First-principles data

Ba4RhSbO8 [#65], rhodium self-interstitial | r²SCAN with HSE06 band edges (remark: further charges may be stable) | full width at half maximum of the emission band at 300 K for electron capture at charge +2: 0.46 eV
Sr0.875Ca0.125SnO3 [#62], randomly substituted solid solution | DFT (r2SCAN) | formation energy per atom: -2.48 eV/atom
Fe2AlB2 MAB phase (001), terminated by a half layer of Fe over AlB2 | DFT (r2SCAN) | local magnetic moment of the topmost Fe atoms: 2.31 μB
CsH3P2O6 [P-1], (010) surface, ending in half a plane of H2O2 over Cs (out of CsH) and O, from the bulk band edges | hybrid DFT (HSE06) | electron affinity (EA): -0.87 eV
Bi3NbO7 (001) [#20], terminated by O over O and BiNb, from the bulk band edges | hybrid DFT (HSE06) | ionisation energy: 6.30 eV
rhombohedral barium titanate, nickel interstitial | hybrid DFT (HSE06) (remark: further charges may be stable) | ZPL (h⁺ capture at q = +1): 2.80 eV | relaxation energy E_rel (hole capture, initial charge +1): 1.54 eV | mean energy of the phonons coupled to hole capture by a centre of charge +1: 62 meV | Huang–Rhys factor (lower bound) for hole capture in the +1 charge state: 24.7 | crossing-point barrier for nonradiative multiphonon hole capture by the center in charge state +1: 0.26 eV | peak emission energy E_em for hole capture at charge +1 (if radiative): 1.26 eV
AgTaO(SeO3)2 (110) [#63], terminated by O over a half layer of Ag, Se and 3 O, from the bulk band edges | hybrid DFT (HSE06) | ionisation energy: 6.96 eV
Ta5Al3C [P63/mcm], (10-10) surface, ending in Al over Ta | DFT (r2SCAN) | surface energy: 2.35 J m-2